Calculations on monoclinic ordered ZrTa0.5Nb0.5O4F [No. 3] (+2.25% biaxial strain in the (001) plane) with HSE06 hybrid DFT yield a longest distance from Zr to its first shell of neighbours of 2.372 Å and a strain normal to the (001) plane of -1.599 %.
Calculations on CaCuNiP2 [I-4m2] with HSE06 hybrid DFT yield a bulk modulus of 117 GPa.
With DFT (PBEsol), we obtain for CuAl2 [Cmcm] a density of states within about 0.2 eV of the Fermi level of 0.341 states/eV per atom, a Drude plasma energy (mean over directions) of 9.701 eV and a resistivity times mean free path, ρλ (mean over directions) of 6.364 10⁻¹⁶ Ω m².
Calculations on trigonal HfSn2S6 [No. 164] (on the lattice of HfSn2Se6) with rev-vdW-DF2 (remark: without LO-TO splitting) yield a highest zone-center phonon of 314 cm⁻¹.